Computed values

RPBE//rev-vdW-DF2 predicts that adsorbed CHC on Ru(0001) with preadsorbed N at 5.9 atoms/nm² (slab cell with a surface area of 1.02 nm²) (remark: the same calculation in rev-vdW-DF2 missed its lab check on clean surfaces) has a formation energy (against CH4(g) and H2(g)) of 3.45 eV and a change in adsorption energy from the clean surface (positive if weaker) of 0.87 eV. r2SCAN+rVV10//rev-vdW-DF2 predicts that CH₃CH(CH₃)NC(CH₃)N on Al/Ni-terminated NiAl(110) (remark: the same calculation in rev-vdW-DF2 missed its lab check) has a formation energy (against CH4(g), NH3(g) and H2(g)) of 4.00 eV. optB88-vdW//rev-vdW-DF2 predicts that CCC* on Si-terminated NbSi₂(101̄2) (remark: the same calculation in rev-vdW-DF2 missed its lab check; the surface itself rearranges) has a formation energy (against CH4(g) and H2(g)) of 4.13 eV. r2SCAN+rVV10//rev-vdW-DF2 predicts that CH₂OH on N-terminated ε-TaN(101̄1) (remark: the same calculation in rev-vdW-DF2 missed its lab check) has a formation energy (against CH4(g), H2O(g) and H2(g)) of -0.05 eV. optB88-vdW//rev-vdW-DF2 gives CH₃C(CH)CH₂ adsorbed on the Cu(111) surface (remark: the same calculation in rev-vdW-DF2 missed its lab check) a formation energy (against CH4(g) and H2(g)) of 4.26 eV. optB88-vdW//rev-vdW-DF2 predicts that CH₃NCCH* on Al-terminated RuAl(100) (remark: the same calculation in rev-vdW-DF2 missed its lab check) has a formation energy (against CH4(g), NH3(g) and H2(g)) of 3.35 eV. rev-vdW-DF2 predicts that BH₂ adsorbed on the Co(0001) surface (remark: this method missed its lab check) has a formation energy (against BH3(g) and H2(g)) of -1.73 eV. r2SCAN+rVV10//rev-vdW-DF2 predicts that the Mo₂N(001) slab (β phase, Mo/N termination) with Mo(HF)NF₃ adsorbed (remark: the same calculation in rev-vdW-DF2 missed its lab check; some starts fell apart, so it may be short-lived) has a formation energy (against Mo(s), HF(g), NH3(g) and H2(g)) of -5.27 eV. rev-vdW-DF2 gives AlH₃F adsorbed on the Rh(111) surface (remark: this method missed its lab check) a formation energy (against Al(s), HF(g) and H2(g)) of -4.46 eV. r2SCAN+rVV10//rev-vdW-DF2 predicts that adsorbed cyclo[CH(Si)CHCHCHCH] on the Si-terminated PtSi(011) surface (axes b < a < c) (remark: the same calculation in rev-vdW-DF2 missed its lab check) has a formation energy (against SiH4(g), CH4(g) and H2(g)) of 5.14 eV. rev-vdW-DF2 gives adsorbed IrF on Ir(111) with preadsorbed O at 7.8 atoms/nm² (slab cell with a surface area of 1.03 nm²) (remark: this method missed its lab check on clean surfaces) a formation energy (against Ir(s), HF(g) and H2(g)) of 1.68 eV and a change in adsorption energy from the clean surface (positive if weaker) of 0.98 eV. RPBE//rev-vdW-DF2 gives AlHBr adsorbed on Al-terminated γ-TiAl(110) (remark: the same calculation in rev-vdW-DF2 missed its lab check; some starts fell apart, so it may be short-lived) a formation energy (against Al(s) and HBr(g)) of -1.71 eV. HSE06 predicts that interstitial O in amorphous In-Ga oxide (In:Ga = 1:5) (at a site where it rests at charge 0 as a peroxide ion, with O bonded to Ga at 2.00 Å, Ga at 2.02 Å, and O bonded to Ga at 1.86 Å, In at 2.52 Å, Fermi level at the conduction band minimum, against ½O2) (remark: a learned potential made the glass; not checked against measurements, and a related check on crystals missed; one site in one model) has a formation energy (charge 0) of 0.98 eV and a formation energy (charge -2) of -1.46 eV. DD-PBE0 gives one F atom replacing one O atom in a-InGaZnO₄ at a reduced density of 5.53 g/cm³ (O site originally coordinated by Ga (1.85 Å) and two Zn (1.87, 1.97 Å), EF at the CBM, referenced to ½F₂ and ½O₂) (remark: a learned potential made the glass; not checked against measurements; one site in one model; includes a lasting rearrangement of the glass) a formation energy (charge -1) of -0.04 eV. optB88-vdW//rev-vdW-DF2 predicts that Al(N(CH3)2)2 adsorbed on Al-terminated θ-CuAl2(001) (remark: the same calculation in rev-vdW-DF2 missed its lab check) has a formation energy (against Al(s), CH4(g), NH3(g) and H2(g)) of 1.13 eV. HSE06 (relaxed in HSE06) predicts that fluorine incorporated in place of oxygen in an amorphous In-Zn-O network (In-to-Zn ratio of 5 to 1) (averaged over sites, Fermi level at EC, chemical potentials from ½F₂ and ½O₂) (remark: a learned potential made the glass; not checked against measurements; some sites trap no further electrons) has a formation energy (charge +1) of -1.63 eV. rev-vdW-DF2 gives C2 on CoSi₂(111) with Si termination and an O precoverage of 8.1 per nm² (slab cell with a surface area of 1.12 nm²) (remark: this method missed its lab check on clean surfaces; the surface itself rearranges; the layer rearranges into a lower form than its reference; an adsorbed state may be short-lived; the layer has a lower arrangement that the search missed; the search may have missed a lower arrangement of the layer; may include a further rebuilding of the surface) a formation energy (against CH4(g) and H2(g)) of 3.80 eV and a change in adsorption energy from the clean surface (positive if weaker) of -0.31 eV. RPBE//rev-vdW-DF2 predicts that Co(cyclo[CCHCHCHCH])(CO)2 adsorbed on Al/Co-terminated CoAl(110) (remark: the same calculation in rev-vdW-DF2 missed its lab check) has a formation energy (against Co(s), CH4(g), H2O(g) and H2(g)) of 9.72 eV. HISS gives interstitial H near the interface of Si3N4 on Si(001) (0.2 Å into the Si from interface 2, bonded to 1 N at charge +1, bonded to 1 Si at charge -1, Fermi level at the VBM of Si, against H2 molecules) (remark: one site in one model; includes a wider rearrangement of the stack; not checked against measurements) a formation energy (charge 0) of 1.97 eV and a formation energy (charge -1) of 2.15 eV. optB88-vdW//rev-vdW-DF2 gives CH3N adsorbed on Si-terminated Mo3Si(110) (remark: the same calculation in rev-vdW-DF2 missed its lab check) a formation energy (against CH4(g), NH3(g) and H2(g)) of 0.31 eV. rev-vdW-DF2 gives Al(CH₃)₃F on Al/Rh-terminated RhAl(110) (remark: this method missed its lab check; some starts fell apart, so it may be short-lived) a formation energy (against Al(s), CH4(g), HF(g) and H2(g)) of -0.36 eV. RPBE//rev-vdW-DF2 predicts that the SiF₃ adsorbate on a Mo/Si-terminated (110) slab of tetragonal MoSi₂ (remark: the same calculation in rev-vdW-DF2 missed its lab check) has a formation energy (against HF(g), SiH4(g) and H2(g)) of -4.05 eV. rev-vdW-DF2 gives OSiO on Si-terminated tetragonal WSi₂(112) (remark: this method missed its lab check; the surface itself rearranges) a formation energy (against H2O(g), SiH4(g) and H2(g)) of -2.75 eV. HSE06 gives interstitial-type H defect near the boundary of non-crystalline Al₂O₃ on non-crystalline InGaZn₄O₇ (distance to interface 2 = 6.9 Å, in a-InGaZn₄O₇, CN(O) = 1 at q = +1, CN(In) = 1 and CN(Zn) = 1 at q = -1, EF - E_VBM(a-InGaZn₄O₇) = 0, μ referenced to H₂ molecules) (remark: one site in one model; includes a wider rearrangement of the stack; not checked against measurements) a formation energy (charge +1) of -3.12 eV.